A neutral Zr vacancy defect in a sheet of ordered Hf0.5Zr0.5S0.5Se1.5 (48 atoms/cell) was studied in r2SCAN (remark: doubtful), where its EA equals 4.94 eV.
Within HSEsol, the (110) surface plane of Al2CO (space group I-42d, No. 122) (6.2 Å thick film) is found to have an EA of 3.65 eV.
Within LDA, the (110) surface plane of ordered Ga0.5Al0.5Sb (space group I-42d, No. 122) (8.7 Å thick film) is found to have an EA of 4.17 eV.
Within r2SCAN, the (010) surface of Bi2SSe2 (space group Pnma) (8.1 Å film) is found to have an EA of 3.96 eV.
N at the O position in a sheet of Pb2CdO2I2 (sublattice concentration 1/10) was studied in PBEsol, where its EA equals 5.32 eV.
Within HSE06, the (110) surface of PbPo (space group Fm-3m) (13.9 Å film) is found to have an EA of 4.02 eV.
A 2D slab of Sn2S3 was studied in MS0, where its EA equals 4.50 eV.
Within HSE03, the (010) surface plane of CuAlSTe (space group Cc, No. 9) (11.9 Å thick film) is found to have an EA of 3.82 eV.
A (11-20) surface slab of RbScS2 (about 10 Å thick, with potassium in place of the outermost rubidium) was studied in HISS, where its EA equals 2.13 eV.
The (11-20) surface plane of ordered Cd0.25Hg0.75Te (space group R3m, No. 160) (9.2 Å thick film) was studied in LDA (remark: doubtful: the cells may differ in a second way, such as a distortion that only some of them made, so their differences needn't come from the stated change), where its EA equals 4.17 eV.
The (100) surface plane of K2CdSiTe4 (space group I-42m, No. 121) (12.7 Å thick film) was studied in EV93, where its EA equals 3.35 eV.
Within vdW-DF3-opt1, the (111) surface plane of K2Pt (space group Fm-3m, No. 225) (8.6 Å thick film) is found to have an EA of 1.84 eV.
Within PBEsol, a neutral Ge vacancy defect in a sheet of Ge6SnSe8 (30 atoms/cell) is found to have an EA of 4.81 eV.
Within HSEsol, the (100) surface plane of SnPtO4 (space group Cmmm, No. 65) (16.3 Å thick film) is found to have an EA of 7.04 eV.
The (100) surface plane of CsLiMgS2 (space group I-4m2, No. 119) (8.3 Å thick film) was studied in HSE06, where its EA equals 1.77 eV.
Within r2SCAN+D3(BJ)-ATM, a 2D slab of In3SeF7 (remark: doubtful) is found to have an EA of 4.26 eV.